First-principles data

* rhombohedral Cd3Hg2Se5 (cadmium mercury selenide) (R3m, rhombohedral), (11-20) surface, 8.6 Å film: GGA-PBEsol electron affinity χ 4.55 eV
* trigonal MgZn2O3 (magnesium zinc oxide) (P-3m1, trigonal), (11-20) surface, 4.5 Å film: HSE electron affinity χ 4.05 eV
* HfZr2TiS8, neutral S vacancy (site 8 of 8) in a sheet, 36-atom cell: r²SCAN (remark: doubtful) electron affinity χ 5.21 eV
* 14H-PbI2 (P3m1, trigonal), two-dimensional (2D) nanosheet, 1 layer: r2SCAN+rVV10 electron affinity χ 3.67 eV
* orthorhombic HfSnS4 (hafnium tin sulfide) (Pmc21, orthorhombic), two-dimensional (2D) nanosheet, 1 layer: r2SCAN+D3(BJ) electron affinity χ 6.21 eV
* PtGaS (P21), (100) surface, 11.0 Å film: rev-vdW-DF2 electron affinity χ 5.16 eV
* orthorhombic YbNiC2 (ytterbium nickel carbide) (Amm2, orthorhombic), (0 1 0) surface, 4.5 Å film: DFT-LDA (remark: 4f levels left out) electron affinity χ 4.16 eV
* orthorhombic BaSrCdAs2 (barium strontium cadmium arsenide) (Cmc21, orthorhombic), (1 1 0) surface, 8.7 Å film: PBEsol+D3(BJ) electron affinity χ 1.51 eV
* tetragonal BeHg3Te4 (beryllium mercury telluride) (I-42m, tetragonal), (1 0 0) surface, 6.3 Å film: HSE electron affinity χ 4.09 eV
* (1 0 0)-oriented tetragonal NbRb2O3F surface (I4mm, tetragonal), 4.0 Å film: r2SCAN+D3(BJ) electron affinity χ 0.56 eV
* trigonal ZnIn2Se4 (zinc indium selenide) (P3m1, trigonal), two-dimensional (2D) nanosheet, 1 layer: HSE06+D3(BJ) (remark: doubtful: the run may have ended in a false, metastable or unconverged electronic or spin state) electron affinity χ 6.63 eV
* (1 0 0)-oriented tetragonal MnMg4STe4 surface (I-4, tetragonal), 19.7 Å film: HSE electron affinity χ 3.83 eV
* BiSeBr, neutral Bi vacancy in a sheet, 36-atom cell: GGA-PBEsol (remark: doubtful) electron affinity χ 6.30 eV
* InBiS (indium bismuth sulfide), tellurium-for-sulfur substitution in a sheet, 1 in 12: r²SCAN electron affinity χ 3.40 eV
* Tl2Se5 (thallium selenide), (010) slab, about 12 Å thick, with Te for the outermost Se: SOGGA electron affinity χ 4.34 eV
* K3LaBr6 (R-3), (11-20) surface, 12.4 Å film: r²SCAN electron affinity χ 2.90 eV
* ScSeCl, neutral vacancy on the scandium sublattice in a sheet, 36-atom cell: r2SCAN+D3(BJ)-ATM (remark: doubtful) electron affinity χ 6.48 eV
* CsBi2F7 (cesium bismuth fluoride), (100) slab, about 7 Å thick (on the ordered crystal's own axes), with Br for the outermost F: r²SCAN electron affinity χ 3.60 eV
* monoclinic Ba2GaSnAs (barium gallium tin arsenide) (P21/m, monoclinic), (0 1 0) surface, 4.6 Å film: GGA-PBEsol electron affinity χ 2.59 eV
* Ca3SnSe4, (110) film, about 12 Å thick ({100} on the underlying cubic axes), with Cd for the outermost Ca: r²SCAN electron affinity χ 4.96 eV
* VTeSe4 (C2/m), sheet, 2 layers: HSE06+D3(BJ) (remark: doubtful) electron affinity χ 5.48 eV
* orthorhombic SnGe3 (tin germanide) (Pmm2, orthorhombic), (1 1 0) surface, 10.6 Å film, hydrogen-capped: r2SCAN+D3(BJ)-ATM electron affinity χ 3.55 eV
* rhombohedral ZnSe (zinc selenide) (R3m, rhombohedral), (11-20) surface, 6.0 Å film: HISS electron affinity χ 3.23 eV; vs experiment: ZnSe (F-43m): electron affinity 4.09 eV (approximate value)
* MgZn3SSe3 (P3m1), (11-20) surface, 7.9 Å film: HSE electron affinity χ 3.26 eV